DFT results

α-cristobalite SiO2(101) with a single-silanol density of 4.9 nm⁻², band of the Si-O stretch of O bonded to Hf and Si (mixed with the Hf-O stretch of O bonded to Hf and Si; one mode per cell) at the reacting site before the step O-HfBr3* + H2O → O-HfBr2(OH)* + HBr (earlier: HfBr4 binds at O-H and loses Br as HBr), lateral cell size 1.6 nm² by r2SCAN+rVV10 -> mean internuclear distance r of the bonds taking part in the stretch 1.621 angstrom, Cartesian force constant of the bonded pair projected onto the bond axis 22.9 eV/Å², relative weight of the specified vibration in the band 53 %
Si-terminated CoSi2(111)/Ru(0001) coincidence interface with Mn on the Co site, 0.86 nm² of interface per solute atom, supercell with 7:13 surface cells, rotation angle 5.2°, in-plane strains in Ru of 2% and 2% by DFT-r2SCAN (remark: this method missed its lab check; an idealized interface, with no sites tried inside the Ru; the conductor would break within itself first) -> free-surface minus interface segregation energy per solute atom (Rice-Wang, negative = embrittling), with the solute on the Ru fracture surface 1.11 eV, change in work of separation per area for cleavage that leaves the solute on ruthenium 0.21 J/m2
reaction Al(N(CH3)2)2(acac)* → Al(N(CH3)2)2* + acac* on Al-terminated Ni2Al3(10-11), acac: acetylacetonate by optB88-vdW//rev-vdW-DF2 (remark: this method puts whole depositions too far uphill) -> ΔE of reaction with adsorbates at infinite separation 0.16 eV
As vacancy near the interface of Al2O3 on As-terminated GaAs(001), 6.5 Å into the GaAs from interface 1, the upper As-terminated (001) face of GaAs against Al2O3, at a site bonded to 4 Ga, Fermi level at the VBM of GaAs, against grey As by DFT-HSE06 (remark: one site in one model; the defect moves or rebonds away from this site; not converged with the cell's size; not checked against measurements) -> formation energy, charge state -2 5.36 eV, formation energy, charge state -3 5.92 eV
ordered Mg0.5Zn0.5Se [P-4m2, No. 115], Ar_i, alloy with an ordered atomic arrangement by r2SCAN+rVV10 with HSE06 band edges (remark: the carriers may be the host's own; a lower state may be missing) -> most positive stable charge 2 e, lowest stable net charge 0.00 e
monoclinic gallium(III) oxide, Ca_Ga-v_Ga complex, at Ga sites with 4 O neighbors (average 1.84 Å) and 6 O neighbors (average 2.00 Å), spin moment 0 μB in the -2 charge state and 1 μB in the -3 charge state, with the -2 charge state in a metastable structure by DFT-HSE06 (remark: one charge is never the lowest (negative U); may be a broken-symmetry spin state; the pair isn't bound at some charges; an unsure charge correction) -> ε(2-/3-) − E_v 1.67 eV, E_c − ε(2-/3-) 2.54 eV
Bi adatom on Mg(0001) by r2SCAN+rVV10 -> shortest distance to an Mg atom at the most stable adsorption site 2.83 angstrom, vertical distance above the outermost atom of the clean surface, at the minimum-energy site 2.01 angstrom, magnitude of the adatom's Hirshfeld magnetic moment (spin only) at the lowest-energy site 0.00 μB
cubic cerium dioxide, Fe_i by DFT-HSE06 (remark: a lower state may be missing; this method missed its lab check on levels) -> zero-phonon energy for electron capture at a centre of charge +3 1.95 eV, E_rel (e⁻ capture at q = +3) 0.88 eV, mean phonon energy of the q → q − 1 electron-capture transition with q = +3 52 meV, classical barrier for nonradiative electron capture in the +3 charge state 0.33 eV, photoluminescence peak energy for radiative recombination of a conduction-band electron with the defect in charge state +3 1.07 eV, emission linewidth at room temperature for electron capture by the +3 charge state 0.58 eV
amorphous In-Zn oxide (In:Zn = 1:2), random atom, defect-free by LAK ΔSCF on r2SCAN geometries (remark: not checked against measurements; a learned potential made the glass) -> dispersion (1 s.d.) of zinc 2p core-level shifts among 14 sites 0.22 eV, mean Zn 2p binding energy of the 9 sites bound to 4 O minus that of all Zn atoms in the defect-free film 0.07 eV, mean Zn 2p binding energy of the 3 sites bound to 5 O minus that of all Zn atoms in the defect-free film -0.02 eV
otherwise hydrogen-covered silicon (001)-(2×1) surface, reaction In(CH3)3(g) → In(CH3)2* + CH3* (dissociative adsorption) at neighbouring atoms of two dimers in one row (bare Si and bare Si), 2.36 nm² slab cell by r2SCAN+rVV10 (remark: this method missed its lab check on barriers; a lower path may exist; no saddle was found) -> activation energy from the start of the reaction path 0.00 eV
diamond-cubic Ge [Fd-3m], As on Ge's site next to interstitial H, at the measured lattice, charge 0, C3v symmetry, atom: the defect's H, with 1 Ge as neighbours by DFT-r2SCAN (remark: the cell may be too small) -> Einstein wavenumber ν̃_E in the stiffest direction with the remaining atoms held fixed 1761 1/cm, Einstein wavenumber along the intermediate principal axis (all other atoms fixed) 761 1/cm, lowest principal Einstein frequency of the atom with the rest of the lattice held fixed 759 1/cm
one Cr adatom at the A step of Pd(111), the step with a square microfacet by transition-state theory on PBEsol (remark: the same calculation in r2SCAN+rVV10 missed its lab check on barriers) -> rate constant k(25 °C) per path for hops along the step's lower edge 3800 s⁻¹, rate constant k(100 °C) per path for hops along the step's lower edge 260000 s⁻¹, rate constant k(250 °C) per path for hops along the step's lower edge 3.1e+07 s⁻¹, rate constant k(400 °C) per path for hops along the step's lower edge 4.5e+08 s⁻¹
bulk crystalline GaF3 [R-3c], etch reaction GaF3(s) + 2 CO(g) → GaF3(CO)2(g) by r2SCAN+rVV10 -> overall reaction energy per atom removed 1.92 eV
amorphous oxide of Ga and Zn in the atomic ratio 1:2, Zn atom (bonded to 3 O; to 4 O without the defect; 2.38 Å from the defect) at an O vacancy holding one H (charge +1; as H on metal; the missing O was bonded to 4 Zn; nearest metals Zn at 1.7 Å, Zn at 1.9 Å, Zn at 2.1 Å, Zn at 2.4 Å and Zn at 3.4 Å) by HSE06 on r2SCAN geometries (remark: such values missed their lab check; a learned potential made the glass) -> C_Q(⁶⁷Zn) 47.5 MHz
reaction Rh(hfac)(CO)2* → Rh(CO)2* + hfac* on Rh(211) precovered with 5.6 CO per nm², 1.78 nm² cell, hfac: hexafluoroacetylacetonate by optB88-vdW//rev-vdW-DF2 (remark: the same calculation in rev-vdW-DF2 missed its lab check on clean surfaces' barriers; the barrier may be too high, as the path starts above the reactants' lowest state; DFT didn't follow the whole path; it binds differently on the clean surface; the clean surface's value is doubtful) -> difference in gas-referenced transition-state energy between the covered and clean surfaces (covered − clean) 2.15 eV
(100)-oriented MgO with a clean surface, ligand transfer O* + CF4 → O-CF3* + F*, which hands F to a top Mg atom (originally bonded to 5 O), lateral cell area of 1.41 nm² by r2SCAN+rVV10 -> r(F-Mg) at the TS, bond formed 2.07 angstrom, r(C-O) at the TS, bond formed 1.91 angstrom, r(C-F) at the TS, bond broken 1.51 angstrom, lower bound on ν‡, the imaginary frequency at the saddle point 333 1/cm
amorphous InGaZnO4 with 6.9 OH per nm², band of the symmetric In-O stretch of OH bonded to In and Zr (mixed with the Zr-O stretch of OH bonded to In and Zr; antisymmetric Zn-O stretch of O bonded to two Zn and Zr; one mode per cell) at the reacting site after the step O-ZrCl3* + H2O → O-ZrCl2(OH)* + HCl (earlier: ZrCl4 binds at O-H and loses Cl as HCl), 1.2 nm² cell by r2SCAN+rVV10 (remark: not checked against measurements; one small patch, and a learned potential made the glass; other bonds also changed, which the equation doesn't show; the product may have lower forms; less sure, as it couples to atoms that were held) -> surface-normal component of the infrared intensity per cell 12 km/mol
zinc-blende gallium phosphide [F-43m, No. 216], N_P-H_i complex, charge -1, C2v symmetry, local vibrational mode: the 2nd highest of 6 by DFT-r2SCAN (remark: the cell may be too small) -> fraction of the mode's kinetic energy localized on the defect's H atom 0.96, fraction of the mode's kinetic energy localized on the defect's N atom 0.03, displacement angle θ relative to ⟨100⟩ (defect H) 1 deg
cobalt monosilicide [P2_13, No. 198], S_i, P_H2S = P_H2 = 1 bar, solid solution only, compounds not considered by PBEsol on rescaled r2SCAN geometries (remark: not checked against measurements; the small cell strains the interstitial, raising its energy) -> log₁₀ solubility of S (S/host atomic ratio) at 100 °C -92.6, log₁₀ solubility of S (S/host atomic ratio) at 400 °C -52.6, log₁₀ solubility of S (S/host atomic ratio) at 800 °C -33.9
tetragonal polymorph of Hf0.25Zr0.75O2 (P42/nmc) with titanium replacing 6.25% of the host cations, relaxed lattice parameters and positions (zero stress), one Zr23Hf7Ti2O64 SQS, no configurational averaging by DFT-PBEsol (remark: not checked against measurements) -> shortest pseudocubic lattice parameter 5.055 angstrom, intermediate pseudocubic lattice constant 5.055 angstrom, longest cell edge in the pseudocubic setting 5.183 angstrom
surface step MoF6* + Zn* → MoF5* + ZnF* on an Mo(110) slab carrying 14.3 preadsorbed Zn atoms per nm², simulation cell of 1.12 nm² in the surface plane by optB88-vdW//rev-vdW-DF2 (remark: the same calculation in rev-vdW-DF2 missed its lab check on clean surfaces' barriers; the barrier may be too low, as DFT didn't follow the whole path; DFT didn't follow the whole path) -> E_act vs. separately adsorbed reactants 0.35 eV
hydroxylated wurtzite ZnO(10-10), with 3.0 terminal OH, 3.0 bridging OH and 3.0 H2O per nm², C atom (in C2H6Ga; bonded to 3 H and Ga; one of 2 alike) of the adsorbed product of the step O-H* + GaMe3 → O-GaMe2* + CH4, coverage 0.75 per nm² by r2SCAN ΔSCF on r2SCAN+rVV10 geometries (remark: its lab check passed, but had no case like this; the product may have lower forms) -> C 1s binding energy (referenced to the vacuum level of the adsorbate-free surface, calibrated to one measured line) 288.49 eV
reaction Ru(EtCp)(dmpd)* → Ru(dmpd)* + (EtCp)* on Ru(0001) precovered with 1.3 dmpd per nm², 1.59 nm² cell, dmpd: 2,4-dimethylpentadienyl by harmonic transition-state theory on r2SCAN+rVV10//rev-vdW-DF2 (remark: the same calculation in rev-vdW-DF2 missed its lab check on clean surfaces' barriers; the path may rise further; a lower path may have been missed; only an estimate, as no saddle converged; may be too fast, as any rise to the separated fragments isn't counted) -> 200 °C forward rate constant, log10(k/s⁻¹) -8.2, 300 °C forward rate constant, log10(k/s⁻¹) -4.4, 400 °C forward rate constant, log10(k/s⁻¹) -1.8, log10 of the unblocked reaction probability per gas-surface encounter at 300 °C (no blocking by the layer) -9.0
a-Al2O3 on a-In3GaZn2O8, O vacancy (charge 0; 0.6 Å into the amorphous In3GaZn2O8 from the interface; nearest its centre are Al at 1.6 Å, In at 1.8 Å and Ga at 2.4 Å) in a stack by PBEsol on HSE06 geometries (remark: atoms' shifts narrowly missed their lab check; one small model of the interface) -> defect-induced O 1s BE shift in the initial-state approximation (one atom, 2.7 Å from the defect center) 0.25 eV, defect-induced O 1s BE shift in the initial-state approximation (one atom, 2.9 Å from the defect center) 0.03 eV, defect-induced ΔE_B(O 1s) (initial state, averaged over 2 atoms 3.0 Å from the defect center) 0.01 eV, defect-induced Al 2p BE shift in the initial-state approximation (one atom, 3.0 Å from the defect center) 0.33 eV, defect-induced Al 2p BE shift in the initial-state approximation (one atom, 3.1 Å from the defect center) -0.03 eV, defect-induced O 1s BE shift in the initial-state approximation (one atom, 3.1 Å from the defect center) 0.38 eV
monoclinic ZrO2 [P21/c], Nb on Zr's site next to Sc on Zr's site, charge -1, spin 1/2, about C1 symmetry, nucleus: O with 1 Nb at 2.04 Å and 2 Zr at 2.05 to 2.18 Å, 2.04 Å from the atom with the most spin by r2SCAN on HSE06 geometries (remark: in a test radical the isotropic part was over 25% off the all-electron value) -> ¹⁷O isotropic hyperfine coupling constant -0.29 MHz, ¹⁷O dipolar hyperfine coupling T (A∥ = a_iso + 2T) -2.89 MHz
AP-bilayer AlSe of the GaSe type in AbbA BaaB stacking, stacking notation starts at the bottom, capitals mark anions by optB86b-vdW (remark: not checked against measurements; sensitive to the choice of valence shells) -> spacing of the atomic planes bounding the van der Waals gap 3.304 angstrom
ferroelectric orthorhombic hafnia, N_O-Sr_Hf complex, charge 0, spin 1/2, on the O site with 3 Hf at a mean 2.10 Å, about C1 symmetry, nucleus: O with 3 Hf at 2.06 to 2.15 Å, 2.65 Å from the atom with the most spin by r2SCAN on HSE06 geometries (remark: the electron may be partly the host's own; in a test radical the isotropic part was over 25% off the all-electron value) -> ¹⁷O isotropic hyperfine coupling constant -14.3 MHz, ¹⁷O dipolar hyperfine coupling T (A∥ = a_iso + 2T) -6.22 MHz
gas-phase ligand exchange between ZrCl4 and GeH4 to form ZrHCl3 and GeH3Cl by r2SCAN-D4//ωB97X-D3(BJ) (remark: not checked against measurements; the saddle lies below the separated products) -> singlet TS enthalpy relative to isolated reactants (T = 298 K) 138.6 kJ/mol
PtCl2(CO) + SiHCl3 → PtH(SiCl3)Cl2(CO) (gas phase, oxidative addition) by r2SCAN-D4//ωB97X-D3(BJ) (remark: the same calculation in ωB97M-V missed its lab check on transition metals' reaction enthalpies; a species has a lower, rearranged form) -> enthalpy change from reactants to products at 298 K -118.7 kJ/mol
gaseous TaCl5(NCMe), name: (acetonitrile)pentachlorotantalum by B2GP-PLYP-D3(BJ)//ωB97X-D3(BJ) (remark: not checked against measurements; the ion may have a lower form) -> adiabatic electron affinity EA_ad 1.99 eV
a shorted capacitor of polar (Pca21) HfO2 (001) between Ti-ended TiN(111) electrodes, 10 cation planes thick, rock-salt TiN strained to fit the film, abrupt single-domain model, polarization counted from cubic fluorite by LDA on r2SCAN+rVV10 geometries (remark: not checked against measurements) -> E_⊥ in the film (normal to the film plane, negative if opposing P) 0.4 MV/cm
La/W co-substituted anatase TiO2 with 2 La and 1 W on the Ti sublattice per 16 f.u., lowest-energy configuration found, zero stress, space group P1 by DD-PBE0 on r2SCAN+rVV10 geometries (remark: not checked against measurements) -> calculated band gap 3.56 eV